We ran PET-MAD-S 1.6 (machine-learned potential) on the Cu-Sn compound Cu4Sn (I4/m, tetragonal) (+1.6% (001) biaxial strain, out-of-plane dimension fixed) and found that its E(ε) − E(0) is 5.034 meV per atom and its avg. in-plane stress (+ = tension) is 3.541 GPa.
We ran GFN1-xTB (tight binding) on Si (Ia-3) (+1.2% uniaxial strain along [111]) and found that its E(ε) − E(0) is 0.893 meV per atom and its uniaxial stress (+ tensile, − compressive) is 1.201 GPa.